Simulation summary

1. CaPd4In2Sn (R-3m): PET-OMat-S (machine-learned potential) (remark: without LO-TO splitting) highest Γ-point phonon frequency 210 1/cm
2. CuGaSi2O6 (R3): DFT-PBEsol (remark: doubtful) directionally averaged hole effective mass (harmonic mean) 4.001 mₑ
3. TaTiNb5Pd (Immm): vdW-DF2 electronic density of states near the Fermi level (within about 0.2 eV) 1.283 states/eV per atom
4. Ba2WAuO6 (C2/m): DFT (LDA) electronic density of states near the Fermi level (within about 0.2 eV) 0.242 states/eV per atom
5. In2GaN3 (Immm): DFT-PBEsol electron band mass 0.09 mₑ
6. MgFe2B2 (I4/mmm): DFT-PBEsol electronic density of states near the Fermi level (within about 0.4 eV) 0.508 states/eV per atom, maximum spin magnetic moment on a single atom 1.333 Bohr magnetons, magneto-crystalline anisotropy energy per atom (positive values indicate an easy axis) 0.095 meV per atom, MCA energy density (+ easy axis, − easy plane) 1.561 MJ/m³, element-resolved orbital moment for the most magnetic element 0.042 Bohr magnetons
7. CaPbTe2 (P4/mmm), in the CaSnTe2 lattice: DFT-HSE06 G_VRH 26.47 GPa, VRH Young's modulus 67.07 GPa, second-order elastic constant C11 85.19 GPa, second-order elastic constant C12 49.87 GPa, second-order elastic constant C13 11.84 GPa, second-order elastic constant C33 114.7 GPa
8. MnFe2PtPd2 (P2/m), in the MnFe2PtNi2 lattice: DFT-PBEsol total magnetic moment per atom 1.50 μ_B/atom
9. K3AsP2 (C2/c): DFT-HSE06 calculated Eg (direct) 1.216 eV
10. Ti8MoWNi6 (I4/mmm): DFT-PBEsol electronic density of states near the Fermi level (within about 0.4 eV) 1.184 states/eV per atom
11. BeO (P42/mnm): r²SCAN-L calculated Eg (direct) 7.655 eV [experiment: BeO (wurtzite, P63mc): band gap 10.63 eV (77 K, direct)]
12. Ti2CSb (P63/mmc): PET-OMat-S (machine-learned potential) (remark: without LO-TO splitting) highest Γ-point phonon frequency 576 1/cm